{"compound": "NiMnO2", "space_group": "Cmmm", "method": "optB88-vdW", "density of states N(E) averaged over approximately EF ± 0.4 eV [states/eV per atom]": 0.580, "spin polarisation in the vicinity of the Fermi level [%]": 16.08, "largest local magnetic moment (spin contribution) [Bohr magnetons]": 3.999}